Simulation summary

Q: What does r2SCAN+rVV10 give for RbLaSiSe4 (space group P21, #4)?
A: The unsigned quadrupole coupling constant (QCC) of La is 34.2 MHz, the highest NQR transition frequency for La is 7.03 MHz, the Si-site V_zz is -0.92 ×10²¹ V/m² and the EFG asymmetry (Si) is 0.48.

Task: estimate the r²SCAN result for ScNbB3 (space group Cmcm, #63).
Answer: unsigned quadrupole coupling constant (QCC) of Nb 47.6 MHz and highest NQR transition frequency for Nb 7.84 MHz

Task: estimate the r²SCAN result for Mg4In (space group I4/m, #87).
Answer: unsigned quadrupole coupling constant (QCC) of In 46.8 MHz and highest NQR transition frequency for In 7.80 MHz

Q: What does r²SCAN give for NiPdSb (space group P4/nmm, #129)?
A: The unsigned quadrupole coupling constant (QCC) of Pd is 32.1 MHz, the highest NQR transition frequency for Pd is 9.62 MHz, the Sb-site V_zz is -4.84 ×10²¹ V/m², the EFG asymmetry (Sb) is 0.00, the unsigned quadrupole coupling constant (QCC) of Sb is 63.5 MHz and the highest NQR transition frequency for Sb is 19.1 MHz.

Q: What does r²SCAN give for Ni2HfGa (space group P63/mmc, #194)?
A: The unsigned quadrupole coupling constant (QCC) of Hf is 1190 MHz, the highest NQR transition frequency for Hf is 255 MHz, the Ga-site V_zz is 11.3 ×10²¹ V/m², the EFG asymmetry (Ga) is 0.00, the unsigned quadrupole coupling constant (QCC) of Ga is 46.6 MHz and the highest NQR transition frequency for Ga is 23.3 MHz.

Task: estimate the r2SCAN+rVV10 result for C10H19NO (space group P21, #4).
Answer: unsigned quadrupole coupling constant (QCC) of N 3.40 MHz and highest NQR transition frequency for N 2.83 MHz

Task: estimate the r²SCAN result for Sc8Ge3Te4S (space group R-3m, #166).
Answer: unsigned quadrupole coupling constant (QCC) of S 0.457 MHz and highest NQR transition frequency for S 0.229 MHz

Task: estimate the r²SCAN result for La2Cr2C2N (space group C2/m, #12).
Answer: unsigned quadrupole coupling constant (QCC) of N 0.495 MHz and highest NQR transition frequency for N 0.459 MHz

Task: estimate the r2SCAN+rVV10 result for CaEu2I6 (space group P-31m, #162).
Answer: unsigned quadrupole coupling constant (QCC) of Eu 4.61 MHz, highest NQR transition frequency for Eu 1.38 MHz, I-site V_zz 15.2 ×10²¹ V/m², EFG asymmetry (I) 0.98, unsigned quadrupole coupling constant (QCC) of I 253 MHz and highest NQR transition frequency for I 67.3 MHz

Q: What does r²SCAN give for MgTaZn2 (space group P4/mmm, #123)?
A: The unsigned quadrupole coupling constant (QCC) of Ta is 1429 MHz, the highest NQR transition frequency for Ta is 306 MHz, the Zn-site V_zz is -0.38 ×10²¹ V/m², the EFG asymmetry (Zn) is 0.00, the unsigned quadrupole coupling constant (QCC) of Zn is 1.12 MHz and the highest NQR transition frequency for Zn is 0.336 MHz.

Q: What does r2SCAN+rVV10 give for BaRuSnP (space group P4/nmm, #129)?
A: The unsigned quadrupole coupling constant (QCC) of Ru is 44.2 MHz, the highest NQR transition frequency for Ru is 13.2 MHz, the Sn-site V_zz is -11.2 ×10²¹ V/m², the EFG asymmetry (Sn) is 0.00, the P-site V_zz is -2.11 ×10²¹ V/m² and the EFG asymmetry (P) is 0.00.

Q: What does r2SCAN+U give for MnCr2TiO6 (space group R3, #146)?
A: The unsigned quadrupole coupling constant (QCC) of Ti is 18.3 MHz and the highest NQR transition frequency for Ti is 3.93 MHz.

Q: What does r²SCAN give for CaMnSn (space group P4/nmm, #129)?
A: The unsigned quadrupole coupling constant (QCC) of Mn is 3.77 MHz, the highest NQR transition frequency for Mn is 1.13 MHz, the Sn-site V_zz is 1.83 ×10²¹ V/m² and the EFG asymmetry (Sn) is 0.00.

Q: What does r²SCAN give for Sc2Nb2C3 (space group C2/m, #12)?
A: The unsigned quadrupole coupling constant (QCC) of Nb is 105 MHz and the highest NQR transition frequency for Nb is 17.1 MHz.

Q: What does r²SCAN give for PdPtAuIn (space group Pmmm, #47)?
A: The unsigned quadrupole coupling constant (QCC) of In is 67.5 MHz and the highest NQR transition frequency for In is 10.7 MHz.

Task: estimate the r²SCAN result for BaZr2F11 (space group Ibam, #72).
Answer: unsigned quadrupole coupling constant (QCC) of Zr 43.0 MHz and highest NQR transition frequency for Zr 12.1 MHz

Task: estimate the r²SCAN result for La2Pd5Ga4 (space group Fmmm, #69).
Answer: unsigned quadrupole coupling constant (QCC) of Ga 35.5 MHz and highest NQR transition frequency for Ga 18.0 MHz

Task: estimate the r²SCAN result for Ti3V2As3 (space group P63/mcm).
Answer: unsigned quadrupole coupling constant (QCC) of V 2.83 MHz, highest NQR transition frequency for V 0.606 MHz, As-site V_zz 5.48 ×10²¹ V/m², EFG asymmetry (As) 0.31, unsigned quadrupole coupling constant (QCC) of As 41.2 MHz and highest NQR transition frequency for As 20.9 MHz

Q: What does r²SCAN give for LiEuLuS3 (space group C2/m)?
A: The unsigned quadrupole coupling constant (QCC) of Eu is 132 MHz, the highest NQR transition frequency for Eu is 39.6 MHz, the Lu-site V_zz is -1.47 ×10²¹ V/m², the EFG asymmetry (Lu) is 0.24, the unsigned quadrupole coupling constant (QCC) of Lu is 124 MHz and the highest NQR transition frequency for Lu is 26.4 MHz.

Q: What does r2SCAN+rVV10 give for BaSrSnSe4 (space group Ama2, #40)?
A: The unsigned quadrupole coupling constant (QCC) of Sr is 54.0 MHz, the highest NQR transition frequency for Sr is 8.99 MHz, the Sn-site V_zz is 3.02 ×10²¹ V/m² and the EFG asymmetry (Sn) is 0.71.

Q: What does r2SCAN+U give for Mg30MnCrO32 (space group P4/mmm)?
A: The unsigned quadrupole coupling constant (QCC) of Cr is 36.4 MHz and the highest NQR transition frequency for Cr is 18.2 MHz.

Q: What does r²SCAN give for KCu2NbS4 (space group Ama2, #40)?
A: The unsigned quadrupole coupling constant (QCC) of Nb is 34.3 MHz and the highest NQR transition frequency for Nb is 5.71 MHz.

Task: estimate the r²SCAN result for RbBa2(N3)5 (space group P2/c).
Answer: unsigned quadrupole coupling constant (QCC) of Ba 18.4 MHz and highest NQR transition frequency for Ba 10.6 MHz

Task: estimate the r²SCAN result for Ru2ZnSi (space group Cmcm).
Answer: unsigned quadrupole coupling constant (QCC) of Zn 7.53 MHz, highest NQR transition frequency for Zn 2.25 MHz, Si-site V_zz -4.31 ×10²¹ V/m² and EFG asymmetry (Si) 0.56

Q: What does r²SCAN give for LiCa2Rh3 (space group R-3m, #166)?
A: The unsigned quadrupole coupling constant (QCC) of Ca is 0.975 MHz, the highest NQR transition frequency for Ca is 0.209 MHz, the Rh-site V_zz is 6.17 ×10²¹ V/m² and the EFG asymmetry (Rh) is 0.13.

Q: What does r²SCAN give for K2Li2ZrSe4 (space group C2/m)?
A: The unsigned quadrupole coupling constant (QCC) of Li is 0.028 MHz, the highest NQR transition frequency for Li is 0.016 MHz, the Zr-site V_zz is -3.93 ×10²¹ V/m², the EFG asymmetry (Zr) is 0.41, the unsigned quadrupole coupling constant (QCC) of Zr is 16.7 MHz and the highest NQR transition frequency for Zr is 4.86 MHz.

Task: estimate the r²SCAN result for GdGeSbO6 (space group P312, #149).
Answer: unsigned quadrupole coupling constant (QCC) of Ge 5.70 MHz, highest NQR transition frequency for Ge 0.950 MHz, Sb-site V_zz 4.36 ×10²¹ V/m², EFG asymmetry (Sb) 0.00, unsigned quadrupole coupling constant (QCC) of Sb 57.3 MHz and highest NQR transition frequency for Sb 17.2 MHz

Task: estimate the r²SCAN result for Ca2Rh5AlP2 (space group P4/mbm, #127).
Answer: unsigned quadrupole coupling constant (QCC) of Al 2.76 MHz, highest NQR transition frequency for Al 0.827 MHz, P-site V_zz -1.01 ×10²¹ V/m² and EFG asymmetry (P) 0.14

Task: estimate the r²SCAN result for MoNi6Zn (space group Pmm2, #25).
Answer: unsigned quadrupole coupling constant (QCC) of Zn 1.48 MHz and highest NQR transition frequency for Zn 0.417 MHz

Q: What does r²SCAN give for NiCuAs2 (space group P-3m1, #164)?
A: The unsigned quadrupole coupling constant (QCC) of Cu is 18.3 MHz, the highest NQR transition frequency for Cu is 9.16 MHz, the As-site V_zz is 4.74 ×10²¹ V/m², the EFG asymmetry (As) is 0.00, the unsigned quadrupole coupling constant (QCC) of As is 35.7 MHz and the highest NQR transition frequency for As is 17.8 MHz.

Task: estimate the r²SCAN result for MnPtZnGa (space group I-4m2, #119).
Answer: unsigned quadrupole coupling constant (QCC) of Zn 7.27 MHz, highest NQR transition frequency for Zn 2.18 MHz, Ga-site V_zz -2.31 ×10²¹ V/m², EFG asymmetry (Ga) 0.00, unsigned quadrupole coupling constant (QCC) of Ga 9.56 MHz and highest NQR transition frequency for Ga 4.78 MHz

Task: estimate the r²SCAN result for LaHfPd4Al2 (space group P-6m2, #187).
Answer: unsigned quadrupole coupling constant (QCC) of Hf 1240 MHz, highest NQR transition frequency for Hf 266 MHz, Al-site V_zz 3.63 ×10²¹ V/m², EFG asymmetry (Al) 0.00, unsigned quadrupole coupling constant (QCC) of Al 12.9 MHz and highest NQR transition frequency for Al 3.86 MHz